DFT results

1. tetragonal Al4Ti2Sc [No. 139], neutral Al-on-Ti antisite (AlTi), 28-site supercell, all Δμ = 0 relative to the elemental phases: GGA-PBEsol defect formation enthalpy ΔH_f 0.5 eV
2. TiCo2NiSi5 [P3m1], neutral Ni-on-Co antisite (next to 5 Si and 3 Ti), 36-atom cell, from the pure elements: r2SCAN-L (remark: doubtful: it includes the strain energy of another functional's geometry) defect formation enthalpy ΔH_f 0.0 eV
3. hexagonal Ga3Rh2RuSc3 [No. 189], neutral Sc vacancy (VSc), 27-site supercell, all Δμ = 0 relative to the elemental phases: HSE (remark: doubtful: it includes the strain energy of another functional's geometry) defect formation enthalpy ΔH_f 3.4 eV
4. monoclinic Nb2TiZnO8 [No. 3], neutral native Ti interstitial (Ti_i), 24-site supercell, all Δμ = 0 relative to the elemental phases: GGA-PBEsol (remark: doubtful) defect formation enthalpy ΔH_f -0.8 eV